Calculated properties

Q: What does CCSD(T)//PBE0-D3(BJ) give for the gas-phase reaction Al(C2H5)2(EtCp) → Al(cyclo[C(CH2CH2)CHCHCHCH])(C2H5) + C2H6 (remark: not checked against measurements)?
A: The reaction enthalpy ΔrH at T = 298 K is 53.3 kJ mol⁻¹.

Q: What does optB88-vdW//rev-vdW-DF2 give for the reaction W(Cp)* → W(cyclo[CCHCHCHCH])* + H* on W(110) (remark: this method puts whole depositions too far uphill)?
A: The reaction energy with each species adsorbed separately is -0.18 eV.

Q: What does r2SCAN meta-GGA give for the Si_Al substitutional defect at the Al3Sc(111)/Ti(0001) coincidence-lattice interface (Γ = 1/0.87 atoms/nm², 1:4 interface supercell, twisted by 0°, Ti lattice strained -1.6% and -1.6%) (remark: this method missed its lab check; an idealized interface, with no sites tried inside the Ti; a lower structure may exist; a lower, rearranged form isn't counted; the conductor would break within itself first)?
A: The solute-induced change in the work of separation per solute atom in the Rice-Wang model, solute on the Al3Sc side after fracture (negative = embrittling) is -0.06 eV and the ΔW_sep/A, solute on the Al3Sc fracture surface is -0.01 J m⁻².

Task: estimate the ωB97M-V//ωB97X-D3(BJ) result for the gas-phase dissociation MoO2Cl(OH)⁺ → MoO2Cl + OH⁺ (remark: not checked against measurements).
Answer: energy of dissociation at 0 K 6.22 eV

Task: estimate the RPBE result for P substituting for Cu at the metastable form of the Σ5 (310)[001] symmetric tilt grain boundary in θ-CuAl2 (one solute atom per 0.91 nm²) (remark: not checked against measurements; the solute relaxes over 1 Å off that site).
Answer: minimum segregation energy over all sites, relative to a substitutional site in bulk CuAl2 (negative if bound) -0.63 eV

Q: What does HSE06 hybrid DFT give for a pair made of an Al-site vacancy and an O-site vacancy in rhombohedral lanthanum aluminate (charge-state-specific ground-state geometry) (remark: rough, as the host's stress is far from linear; not checked against measurements)?
A: The dε(-1/-2)/dP, referenced to the VBM is 7 meV/GPa and the d(EC − ET)/dp, -1/-2 level is -16 meV/GPa.

Q: What does r2SCAN meta-GGA give for interstitial Ru in amorphous Ir45Ta55 (atom relaxed after insertion at the largest voids, unweighted mean over sites) (remark: this method missed its lab check; a learned potential made the glass; single hops understate the barrier to diffusion)?
A: The lowest hopping barrier (single jump) is 1.46 eV.

Task: estimate the r²SCAN+rVV10//rev-vdW-DF2 result for ε-HfH2 (I4/mmm) (remark: not checked against measurements).
Answer: harmonic formation free energy at 200 °C relative to solid Hf and gaseous H2 at 1 bar -0.308 eV atom⁻¹, harmonic formation free energy at 300 °C relative to solid Hf and gaseous H2 at 1 bar -0.259 eV atom⁻¹ and harmonic formation free energy at 400 °C relative to solid Hf and gaseous H2 at 1 bar -0.209 eV atom⁻¹

Q: What does DFT (PBEsol) give for the band of the Hf-N stretch of N bonded to two C and Hf (mixed with the rock of CH3 bonded to C; 2 modes per cell) at the reacting site after the step O-H* + O-Hf(NEtMe)3* → (O)2Hf(NEtMe)2* + HNEtMe (earlier: Hf(NEtMe)4 binds at O-H and loses NEtMe as HNEtMe) on amorphous SiO2 with 4.1 OH per nm² (1.5 nm² cell) (remark: such values missed their lab check in r2SCAN+rVV10; one small patch, and a learned potential made the glass; the product may have lower forms)?
A: The harmonic vibrational frequency (intensity-weighted average) is 573 cm^-1.

Q: What does rev-vdW-DF2 give for the W_Si defect 3.3 Å beneath the Ni/Si-terminated (010) surface of NiSi (unit cell with b < a < c) (remark: this method missed its lab check on pure metals)?
A: The formation energy of substitutional W on the Si site (referenced to the elemental solids) is 2.54 eV and the energy of the impurity at this site relative to the same kind of site 5.0 Å deep (negative means more stable here) is -0.69 eV.

Q: What does rev-vdW-DF2//r²SCAN+rVV10 give for the reaction O-[C4H12NSi]* + Hf(NMe2)4 → O-Hf(NMe2)3* + [C4H12NSi]NMe2* (Hf(NMe2)4 = tetrakis(dimethylamido)hafnium) at a full inhibitor layer of bis(dimethylamino)dimethylsilane (bound by SiMe2(NMe2)2 + H* → SiC4H12N* + C2H7N; 2.0 per nm²) on amorphous TiO2 film surface with an areal OH density of 4.1/nm² (1.46 nm² supercell) (remark: not checked against measurements; from a constrained structure, not a true saddle; one patch of a glass that a learned potential made; the true top may be higher)?
A: The energy of the transition state with respect to the separated reactants is 0.40 eV and the reaction barrier from the adsorbed state is 1.15 eV.

Q: What does PBE0-D3(BJ)//ωB97X-D3(BJ) give for the homogeneous gas reaction in which Ni(CO)3 oxidatively adds HI to afford NiHI(CO)3 (remark: the same calculation in ωB97M-V missed its lab check on transition metals' reaction enthalpies; the path may end in a higher isomer of the product)?
A: The enthalpy change of the reaction at 298 K is -21.0 kJ mol⁻¹.

Task: estimate the RPBE//r²SCAN+rVV10 result for the reaction HF(g) → HF(surface, split or whole) on Si(111)-H surface (one H on each top Si atom) at an adsorbed HF coverage of 1.7 per nm² (1.15 nm² surface cell) (remark: r2SCAN+rVV10 missed its lab check on metals; a rebuilt layer, which a real surface needn't reach).
Answer: average reaction energy from zero to this coverage -0.54 eV and interval-averaged reaction energy (coverage from 0.9/nm² to the current coverage) -0.90 eV

Q: What does HSE06 hybrid DFT give for N on O's site in amorphous InGaZnO4 (cooled at 270 K/ps) (at an O site originally bonded to Ga at 1.90 Å, Zn at 1.98 Å, Zn at 2.05 Å, In at 2.19 Å, Fermi level at the conduction band minimum, against ½N2 and ½O2) (remark: a learned potential made the glass; not checked against measurements, and a related check on crystals missed; one site in one model)?
A: The formation energy at charge +1 is 5.57 eV and the formation energy at charge -1 is 3.93 eV.

Q: What does RPBE//r²SCAN+rVV10 give for pyridine adsorbed on TiN(111), with a full layer of O in the places of the next N, and H on one O in three (0.93 nm² cell) (remark: not checked against measurements)?
A: The energy of molecular adsorption, with negative values meaning bound is -0.07 eV.

Task: estimate the r2SCAN meta-GGA result for Ti substituting for Cu in CuAl (C2/m) (Cu site, Wyckoff position 4i, nearest neighbor Al at 2.49 Å, β = 125°) (remark: not checked against measurements).
Answer: ΔEf relative to the most stable Ti site (Cu-rich limit set by E_f = 0 for a native defect) 0.47 eV, ΔEf relative to the most stable Ti site (Al-rich limit set by E_f = 0 for a native defect) 0.00 eV and defect formation energy relative to the lowest-energy Ti site, with chemical potentials halfway between their extremes 0.02 eV

Q: What does r²SCAN+rVV10 give for Pca2₁ HfO2 with 6.25% Ti on the cation sites (in-plane lattice fixed to the polar phase's (111) plane at +3% biaxial strain, most stable orientation of this phase, one Hf30Ti2O64 special quasirandom structure)?
A: The average Bader charge per Ti atom is 2.36 e, the average Bader charge per Hf atom is 2.73 e and the average Bader charge per O atom is -1.36 e.

Q: What does PBE0-D3(BJ)//ωB97X-D3(BJ) give for the gas-phase dissociative ionization e⁻ + BH3(thf) → BH2(thf)⁺ + H + 2 e⁻ (thf: tetrahydrofuran) (remark: not checked against measurements)?
A: The thermochemical onset at 0 K is 8.91 eV.

Q: What does RPBE on rescaled r²SCAN geometries give for Cl bound to the Al vacancy in cobalt aluminide (CoAl) (Pm-3m) (Cl adjacent to 8 Co and 1 Al) (remark: not checked against measurements; run without spin, though r2SCAN would give the crystal moments; the small cell strains the interstitial, raising its energy)?
A: The ZPE-uncorrected E_bind(Cl_i–vacancy) with attraction taken as positive is 4.80 eV and the Cl–vacancy binding energy (relative to interstitial Cl, positive for attraction, with r2SCAN ZPE correction) is 4.83 eV.

Q: What does rev-vdW-DF2//r²SCAN+rVV10 give for gaseous InFBr2 (remark: only r2SCAN+rVV10 has a lab check's verdict)?
A: The association energy of two monomers per dimer, negative if bound is -1.74 eV.

Task: estimate the r²SCAN+rVV10 result for the reaction PH3(g) → PH2* + H* (dissociative adsorption) at two neighbouring atoms of a step's edge (bare Si and bare Si) on 4H-SiC(000-1) with single-bilayer steps and hydrogen passivation everywhere but the reaction site (2.62 nm² surface cell).
Answer: change in activation energy on including ZPE, with the adsorbed state as the initial state -0.05 eV

Task: estimate the rev-vdW-DF2 result for CH3NH2* dissociation to CH3NH* + H* at the (111) surface of molybdenum.
Answer: TS N···H distance (bond cleavage) 1.38 Å, imaginary frequency of the transition state (magnitude, rigid slab) 1261 cm^-1, Bader charge on the adsorbate in the transition state (net) -0.38 e and ZPE(TS) − ZPE(reactant state) -0.20 eV

Q: What does LAK + Boltzmann transport with a constant mean free path give for Hf2Ag (I4/mmm) (crystal structure from r2SCAN) (remark: the same calculation in r2SCAN missed its lab check)?
A: The Hall carrier density at 295 K from the absolute value of the average Hall coefficient is 1.27 ×10²² cm⁻³ and the Hall mobility per nm of mean free path at 295 K is 2.26 cm²/(V s).

Task: estimate the r2SCAN meta-GGA result for a Co interstitial in monoclinic zirconia (P21/c) (remark: this charge state isn't settled).
Answer: QTAIM charge of the Co atom with the defect in the +1 charge state 0.82 e